Simulation summary

r²SCAN run on platinum titanium nitride (Pt2Ti13N12) in R-3m finished: bulk modulus = 277 GPa
r²SCAN run on Sr3Ir8Ge7Si in P4mm finished: bulk modulus = 102 GPa
r²SCAN run on Ti-W-Re-Au compound TiWReAu in P4/nmm finished: bulk modulus = 243 GPa
r2SCAN+rVV10 run on silver magnesium aluminum selenide (AgMg2AlSe4) in I-42m finished: bulk modulus = 55 GPa